Relaxed structures from a DFT study of Ta on Si's site at the perfect screw dislocation in Si (Fd-3m)

They can include metastable forms and reference structures, such as a clean host or a free molecule. Learned potentials proposed many of the starting structures, and made any amorphous part.

The defect in the dipole's cell (Si575Ta, charge -1), relaxed in r2SCAN:
576
Lattice="20.3435 -18.8596 1.9249 19.8426 18.8596 -1.9245 0 0 15.3992" pbc="T T T"
Si 28.891 9.806 -0.955
Si 13.279 8.991 -0.724
Si 26.659 9.056 -0.739
Si 13.276 6.628 -0.643
Si 15.505 9.777 -0.562
Si 24.414 13.011 -0.575
Si 17.765 5.875 -0.461
Si 24.44 5.92 -0.523
Si 19.975 9.04 -0.494
Si 22.197 9.845 -0.533
Si 15.505 12.133 -0.536
Si 22.191 12.204 -0.483
Si 17.724 12.936 -0.45
Si 19.984 6.683 -0.447
Si 17.793 3.521 -0.316
Si 17.712 15.292 -0.316
Si 19.919 16.106 -0.29
Si 15.74 0.362 -0.026
Si 22.273 0.41 -0.027
Si 39.035 0.384 0.001
Si 19.835 18.458 -0.05
Si 13.573 -0.452 0.051
Si 26.665 -0.359 0.08
Si 5.589 0.443 0.081
Si 24.659 -3.505 0.39
Si 13.506 -2.813 0.361
Si 28.766 0.552 0.431
Si 5.481 2.788 0.358
Si 34.518 3.474 0.397
Si 26.879 -2.686 0.531
Si 32.301 2.66 0.528
Si 11.32 -3.704 0.645
Si 7.714 3.513 0.606
Si 11.306 -6.024 0.72
Si 7.708 5.888 0.698
Si 29.154 -6.652 0.821
Si 30.009 6.666 0.853
Si 30.02 9.025 0.925
Si 9.055 -6.692 1.044
Si 9.924 6.659 1.041
Si 9.926 9.023 0.955
Si 31.37 -5.875 1.137
Si 31.383 -3.501 1.204
Si 27.756 6.009 1.179
Si 12.163 9.769 1.165
Si 25.548 9.847 1.234
Si 12.204 2.682 1.349
Si 27.74 3.693 1.257
Si 14.41 5.846 1.329
Si 25.547 12.212 1.298
Si 6.763 -2.663 1.38
Si 16.634 6.645 1.437
Si 23.326 6.707 1.411
Si 16.627 9.002 1.381
Si 23.32 9.064 1.376
Si 18.849 9.806 1.43
Si 14.388 12.911 1.38
Si 4.544 -3.485 1.501
Si 33.609 -2.791 1.522
Si 14.427 3.488 1.487
Si 21.106 5.904 1.487
Si 18.84 12.162 1.47
Si 21.058 12.969 1.465
Si 10.288 -0.548 1.607
Si 18.916 2.735 1.645
Si 25.562 2.796 1.554
Si 21.128 3.548 1.625
Si 21.032 15.324 1.607
Si 33.51 -0.448 1.841
Si 2.184 0.416 1.905
Si 12.409 0.357 1.887
Si 18.983 0.385 1.922
Si 25.495 0.44 1.903
Si 35.721 0.36 1.92
Si 16.78 -0.431 1.964
Si 23.334 -0.379 1.951
Si 6.668 -0.338 2.03
Si 19.144 -16.124 2.178
Si 21.357 -15.308 2.201
Si 21.286 -3.54 2.208
Si 16.834 -2.785 2.187
Si 21.341 -12.952 2.331
Si 19.089 -6.701 2.337
Si 21.307 -5.894 2.346
Si 14.622 -3.591 2.291
Si 23.498 -2.724 2.253
Si 35.655 2.705 2.268
Si 4.354 3.575 2.284
Si 16.876 -12.221 2.374
Si 23.56 -12.148 2.405
Si 16.873 -9.864 2.424
Si 23.564 -9.789 2.436
Si 19.094 -9.058 2.38
Si 14.631 -5.947 2.42
Si 14.654 -13.026 2.468
Si 25.793 -6.624 2.506
Si 10.157 -2.773 2.514
Si 12.412 -9.096 2.624
Si 25.784 -8.98 2.57
Si 12.417 -6.746 2.631
Si 28.048 -3.485 2.564
Si 31.155 3.492 2.569
Si 28.029 -5.853 2.686
Si 8.809 2.869 2.654
Si 31.149 5.853 2.705
Si 8.706 0.562 2.932
Si 28.774 0.594 2.894
Si 28.894 9.831 2.904
Si 7.937 -5.868 3.036
Si 11.056 5.853 3.036
Si 32.515 -6.739 3.065
Si 30.267 -2.757 3.142
Si 28.903 2.902 3.104
Si 13.285 8.981 3.133
Si 26.659 9.086 3.145
Si 7.948 -3.498 3.155
Si 11.058 3.486 3.181
Si 13.287 6.625 3.214
Si 26.654 6.736 3.157
Si 24.437 5.937 3.339
Si 15.507 9.777 3.29
Si 22.195 9.837 3.316
Si 15.503 12.134 3.319
Si 24.411 12.998 3.264
Si 34.725 -3.595 3.437
Si 17.759 5.868 3.388
Si 19.98 6.675 3.403
Si 19.973 9.032 3.355
Si 22.189 12.195 3.364
Si 17.721 12.939 3.403
Si 36.935 -2.786 3.548
Si 3.396 -2.717 3.486
Si 15.568 2.703 3.477
Si 17.786 3.512 3.534
Si 24.451 3.582 3.472
Si 17.697 15.296 3.539
Si 22.244 2.77 3.575
Si 19.906 16.108 3.566
Si 3.225 -0.377 3.826
Si 36.883 -0.434 3.794
Si 26.758 -0.325 3.783
Si 15.616 0.36 3.843
Si 39.083 0.383 3.842
Si 19.808 18.456 3.85
Si 13.388 -0.456 3.938
Si 20.105 -0.4 3.876
Si 5.395 0.436 3.903
Si 22.291 0.421 3.861
Si 32.518 0.361 3.869
Si 22.486 -16.093 4.1
Si 18.028 -15.345 4.141
Si 17.955 -3.569 4.127
Si 20.166 -2.753 4.104
Si 30.401 -0.557 4.098
Si 24.641 -3.485 4.238
Si 13.496 -2.802 4.212
Si 5.464 2.795 4.211
Si 18.004 -12.988 4.278
Si 24.682 -12.931 4.333
Si 20.224 -12.18 4.267
Si 20.219 -9.822 4.307
Si 22.441 -9.016 4.347
Si 15.757 -6.726 4.334
Si 22.439 -6.657 4.295
Si 17.974 -5.924 4.257
Si 34.524 3.487 4.256
Si 13.538 -12.241 4.439
Si 15.757 -9.083 4.366
Si 24.661 -5.848 4.387
Si 26.86 -2.664 4.351
Si 32.304 2.685 4.396
Si 26.906 -12.148 4.501
Si 13.539 -9.888 4.505
Si 26.909 -9.793 4.511
Si 11.263 -3.525 4.461
Si 7.651 3.685 4.493
Si 11.269 -5.901 4.557
Si 7.664 6.004 4.565
Si 29.147 -6.682 4.672
Si 30.021 6.66 4.696
Si 29.138 -9.041 4.751
Si 9.924 9.03 4.81
Si 30.022 9.021 4.77
Si 9.053 -6.666 4.904
Si 9.916 6.671 4.888
Si 31.404 -6.024 4.973
Si 31.424 -3.704 5.003
Si 27.794 5.923 5.035
Si 12.168 9.744 5.031
Si 27.8 3.564 5.119
Si 25.532 9.877 5.094
Si 6.775 -2.696 5.202
Si 12.214 2.652 5.227
Si 14.408 5.838 5.189
Si 16.628 8.998 5.232
Si 23.315 9.067 5.231
Si 25.532 12.229 5.157
Si 14.385 12.908 5.238
Si 4.554 -3.503 5.339
Si 14.434 3.474 5.348
Si 21.101 5.905 5.341
Si 16.633 6.64 5.289
Si 23.319 6.709 5.27
Si 18.851 9.804 5.279
Si 18.845 12.162 5.319
Si 21.065 12.971 5.313
Si 33.605 -2.817 5.36
Si 25.583 2.799 5.397
Si 8.687 0.534 5.455
Si 18.917 2.736 5.496
Si 21.128 3.549 5.482
Si 21.041 15.329 5.452
Si 33.662 -0.464 5.709
Si 6.566 -0.371 5.735
Si 25.683 0.458 5.719
Si 16.8 -0.43 5.774
Si 23.467 -0.363 5.792
Si 2.177 0.412 5.817
Si 18.999 0.386 5.762
Si 35.824 0.352 5.776
Si 12.303 0.326 5.881
Si 19.16 -16.126 6.029
Si 16.834 -2.782 6.031
Si 21.37 -15.315 6.05
Si 14.622 -3.591 6.138
Si 21.291 -3.526 6.061
Si 23.504 -2.709 6.108
Si 35.67 2.693 6.114
Si 4.347 3.572 6.143
Si 21.349 -12.959 6.181
Si 16.882 -12.212 6.228
Si 19.1 -9.049 6.233
Si 19.095 -6.692 6.191
Si 21.314 -5.883 6.198
Si 14.662 -13.015 6.328
Si 23.567 -12.155 6.256
Si 16.879 -9.855 6.278
Si 23.562 -9.798 6.286
Si 25.783 -6.654 6.348
Si 14.636 -5.946 6.263
Si 12.41 -9.086 6.449
Si 25.788 -9.016 6.414
Si 12.412 -6.729 6.435
Si 27.996 -3.507 6.38
Si 8.818 2.758 6.361
Si 31.143 3.487 6.434
Si 28.005 -5.87 6.526
Si 10.167 -2.881 6.508
Si 30.398 -0.599 6.568
Si 31.143 5.853 6.559
Si 30.252 -2.905 6.828
Si 10.267 -0.575 6.783
Si 28.894 9.814 6.752
Si 32.524 -6.778 6.937
Si 7.92 -5.862 6.897
Si 11.04 5.852 6.88
Si 7.919 -3.496 7.036
Si 28.924 2.797 7.021
Si 11.028 3.483 7.003
Si 26.654 6.736 6.971
Si 13.281 8.978 7.001
Si 26.657 9.082 6.975
Si 13.277 6.62 7.07
Si 15.506 9.772 7.141
Si 24.414 13.011 7.129
Si 17.765 5.877 7.241
Si 24.445 5.925 7.186
Si 19.975 9.039 7.208
Si 22.197 9.845 7.17
Si 15.504 12.128 7.17
Si 22.19 12.204 7.218
Si 34.714 -3.597 7.291
Si 3.415 -2.72 7.326
Si 15.584 2.708 7.336
Si 24.47 3.568 7.329
Si 19.984 6.683 7.256
Si 17.723 12.933 7.251
Si 36.918 -2.786 7.407
Si 22.258 2.766 7.424
Si 17.795 3.522 7.387
Si 17.701 15.288 7.383
Si 19.911 16.105 7.408
Si 32.385 0.279 7.589
Si 3.364 -0.376 7.685
Si 20.134 -0.396 7.724
Si 36.807 -0.443 7.723
Si 26.718 -0.339 7.743
Si 15.74 0.366 7.679
Si 22.36 0.418 7.705
Si 39.013 0.376 7.731
Si 19.832 18.456 7.663
Si 13.574 -0.451 7.753
Si 5.59 0.443 7.784
Si 28.859 0.572 7.829
Si 22.476 -16.093 7.968
Si 18.034 -15.344 7.989
Si 17.956 -3.559 7.978
Si 20.171 -2.749 7.958
Si 18.009 -12.989 8.128
Si 20.227 -12.18 8.115
Si 22.441 -6.656 8.144
Si 17.972 -5.917 8.108
Si 24.647 -3.49 8.08
Si 13.509 -2.811 8.063
Si 5.481 2.788 8.06
Si 34.511 3.452 8.096
Si 24.682 -12.931 8.195
Si 20.223 -9.823 8.156
Si 15.755 -9.08 8.218
Si 22.444 -9.015 8.196
Si 15.752 -6.722 8.186
Si 24.662 -5.85 8.231
Si 26.862 -2.675 8.211
Si 32.297 2.617 8.215
Si 13.529 -12.228 8.292
Si 11.323 -3.7 8.347
Si 7.714 3.513 8.307
Si 26.897 -12.131 8.401
Si 13.528 -9.865 8.353
Si 26.902 -9.781 8.389
Si 11.309 -6.02 8.422
Si 7.708 5.889 8.4
Si 29.127 -6.667 8.524
Si 29.133 -9.031 8.608
Si 30.023 6.661 8.554
Si 30.026 9.022 8.627
Si 9.058 -6.686 8.748
Si 9.923 6.662 8.743
Si 9.924 9.027 8.658
Si 31.38 -6.012 8.809
Si 31.43 -3.684 8.76
Si 27.778 3.677 8.931
Si 27.774 5.997 8.871
Si 12.156 9.781 8.885
Si 25.548 9.851 8.948
Si 12.204 2.682 9.05
Si 14.409 5.849 9.041
Si 25.546 12.215 9.005
Si 6.764 -2.663 9.081
Si 16.633 6.647 9.139
Si 23.326 6.707 9.117
Si 16.627 9.004 9.085
Si 23.32 9.065 9.078
Si 18.849 9.807 9.131
Si 14.384 12.915 9.082
Si 4.546 -3.486 9.203
Si 33.581 -2.81 9.213
Si 14.426 3.49 9.193
Si 21.107 5.903 9.189
Si 18.839 12.162 9.172
Si 21.057 12.969 9.165
Si 10.286 -0.547 9.306
Si 18.923 2.735 9.346
Si 25.604 2.795 9.26
Si 21.135 3.546 9.329
Si 21.029 15.323 9.304
Si 33.284 -0.494 9.642
Si 2.183 0.417 9.61
Si 12.406 0.357 9.586
Si 19.001 0.385 9.62
Si 16.791 -0.431 9.661
Si 23.483 -0.355 9.693
Si 6.673 -0.337 9.73
Si 35.564 0.316 9.655
Si 25.707 0.449 9.679
Si 19.134 -16.131 9.894
Si 21.35 -15.311 9.908
Si 21.302 -3.527 9.913
Si 16.837 -2.784 9.889
Si 21.338 -12.954 10.036
Si 19.096 -6.697 10.038
Si 21.316 -5.885 10.047
Si 14.625 -3.59 9.993
Si 23.521 -2.709 9.959
Si 35.603 2.665 9.987
Si 4.355 3.58 9.985
Si 16.873 -12.229 10.077
Si 23.559 -12.145 10.107
Si 16.874 -9.867 10.126
Si 23.567 -9.784 10.137
Si 19.096 -9.057 10.081
Si 14.634 -5.946 10.123
Si 14.651 -13.041 10.168
Si 25.797 -6.607 10.198
Si 28.05 -3.418 10.223
Si 10.156 -2.772 10.214
Si 12.416 -9.095 10.327
Si 25.788 -8.968 10.268
Si 12.419 -6.745 10.333
Si 29.131 0.488 10.252
Si 31.165 3.44 10.269
Si 28.026 -5.809 10.387
Si 8.811 2.871 10.354
Si 31.149 5.813 10.401
Si 30.366 -2.786 10.559
Si 8.708 0.565 10.632
Si 28.895 9.822 10.605
Si 7.936 -5.867 10.739
Si 28.919 2.778 10.74
Si 11.058 5.857 10.736
Si 32.504 -6.721 10.795
Si 26.666 9.062 10.847
Si 7.948 -3.497 10.857
Si 11.06 3.489 10.881
Si 13.282 6.642 10.923
Si 26.669 6.7 10.859
Si 13.278 9.005 10.85
Si 24.443 5.926 11.037
Si 15.506 9.786 10.992
Si 22.194 9.839 11.016
Si 15.5 12.142 11.021
Si 24.41 13.001 10.967
Si 34.714 -3.593 11.135
Si 17.759 5.869 11.087
Si 19.979 6.677 11.101
Si 19.972 9.033 11.055
Si 22.188 12.196 11.064
Si 17.719 12.942 11.103
Si 36.923 -2.786 11.245
Si 3.395 -2.716 11.184
Si 15.567 2.699 11.175
Si 17.784 3.512 11.23
Si 24.465 3.57 11.172
Si 17.695 15.298 11.234
Si 22.254 2.766 11.276
Si 19.905 16.109 11.262
Si 3.235 -0.376 11.523
Si 36.832 -0.434 11.488
Si 15.612 0.357 11.534
Si 39.048 0.379 11.538
Si 19.816 18.458 11.527
Si 13.385 -0.458 11.633
Si 20.126 -0.403 11.566
Si 5.402 0.44 11.6
Si 22.322 0.416 11.555
Si 26.992 -0.305 11.669
Si 31.957 0.1 11.684
Si 22.487 -16.092 11.804
Si 17.988 -15.37 11.85
Si 17.959 -3.572 11.828
Si 20.172 -2.755 11.807
Si 24.655 -3.488 11.938
Si 13.493 -2.804 11.911
Si 5.47 2.8 11.909
Si 17.986 -13.01 11.983
Si 24.687 -12.923 12.033
Si 20.21 -12.191 11.97
Si 20.215 -9.83 12.008
Si 22.44 -9.018 12.048
Si 15.756 -6.734 12.034
Si 22.442 -6.657 11.996
Si 17.974 -5.928 11.957
Si 34.419 3.398 11.965
Si 13.529 -12.261 12.139
Si 15.752 -9.093 12.067
Si 24.668 -5.849 12.089
Si 26.887 -2.67 12.079
Ta 29.522 -1.125 12.087
Si 32.181 2.514 12.131
Si 26.911 -12.134 12.201
Si 13.535 -9.904 12.206
Si 26.917 -9.774 12.21
Si 11.261 -3.528 12.161
Si 7.655 3.693 12.192
Si 11.267 -5.904 12.257
Si 7.67 6.014 12.263
Si 29.146 -9.009 12.447
Si 29.15 -6.641 12.361
Si 30.015 6.625 12.391
Si 9.93 9.049 12.503
Si 30.016 8.994 12.466
Si 9.052 -6.672 12.605
Si 9.922 6.686 12.584
Si 31.37 -5.879 12.657
Si 31.44 -3.508 12.661
Si 27.807 5.826 12.722
Si 12.152 9.826 12.727
Si 27.822 3.432 12.816
Si 25.534 9.868 12.788
Si 6.773 -2.694 12.901
Si 12.214 2.651 12.926
Si 14.409 5.836 12.886
Si 16.628 9.001 12.931
Si 23.315 9.065 12.927
Si 25.533 12.223 12.855
Si 14.383 12.93 12.938
Si 4.551 -3.501 13.039
Si 14.434 3.472 13.045
Si 21.1 5.905 13.036
Si 16.633 6.642 12.987
Si 23.318 6.707 12.963
Si 18.851 9.807 12.978
Si 18.845 12.164 13.017
Si 21.065 12.973 13.012
Si 33.639 -2.785 13.079
Si 25.578 2.759 13.099
Si 21.041 15.33 13.149
Si 8.689 0.536 13.154
Si 18.912 2.735 13.19
Si 21.122 3.55 13.173
Si 6.569 -0.369 13.434
Si 33.556 -0.433 13.35
Si 18.982 0.383 13.437
Si 16.789 -0.436 13.46
Si 23.442 -0.378 13.508
Si 2.183 0.415 13.505
Si 25.657 0.419 13.453
Si 35.747 0.357 13.452
Si 12.303 0.326 13.578
Si 19.148 -16.13 13.728
Si 21.363 -15.316 13.748
Si 16.829 -2.788 13.727
Si 14.618 -3.598 13.836
Si 21.296 -3.538 13.762
Si 23.514 -2.722 13.814
Si 35.647 2.694 13.807
Si 4.351 3.577 13.839
Si 21.347 -12.959 13.88
Si 16.844 -12.251 13.93
Si 19.085 -9.067 13.933
Si 19.088 -6.707 13.891
Si 21.309 -5.894 13.899
Si 14.615 -13.082 14.028
Si 23.568 -12.15 13.955
Si 16.86 -9.884 13.977
Si 23.569 -9.792 13.985
Si 14.63 -5.954 13.961
Si 12.402 -9.101 14.147
Si 25.798 -9.002 14.114
Si 12.407 -6.741 14.133
Si 25.797 -6.636 14.05
Si 28.049 -3.469 14.095
Si 8.82 2.761 14.059
Si 31.091 3.454 14.147
Si 28.027 -5.846 14.228
Si 10.165 -2.881 14.207
Si 31.12 5.826 14.266
Si 10.268 -0.575 14.483
Si 30.356 -0.409 14.472
Si 32.49 -6.662 14.635
Si 7.919 -5.863 14.595
Si 30.284 -2.772 14.564
Si 11.041 5.856 14.574
Si 26.66 6.701 14.648
Si 7.917 -3.497 14.734
Si 11.03 3.486 14.7
Si 28.892 2.735 14.808
Si 34.731 -3.58 14.996
Si 3.414 -2.718 15.025
Si 15.583 2.703 15.031
Si 24.454 3.565 15.013
Si 36.933 -2.779 15.11
Si 22.24 2.762 15.116
Si 32.426 0.334 15.323
Si 3.363 -0.374 15.379
Si 20.073 -0.405 15.405
Si 36.838 -0.431 15.359
Si 22.481 -16.09 15.661
Si 18.017 -15.347 15.683
Si 17.947 -3.569 15.673
Si 20.159 -2.757 15.651
Si 18.001 -12.994 15.823
Si 20.22 -12.184 15.811
Si 22.439 -6.664 15.845
Si 17.963 -5.926 15.805
Si 24.687 -12.926 15.891
Si 20.219 -9.828 15.854
Si 15.744 -9.092 15.915
Si 22.441 -9.02 15.894
Si 15.744 -6.733 15.883
Si 24.662 -5.861 15.936
Si 13.507 -12.25 15.991
Si 13.517 -9.882 16.05
Si 26.903 -12.122 16.099
Si 26.912 -9.77 16.088
Si 29.147 -9.019 16.303
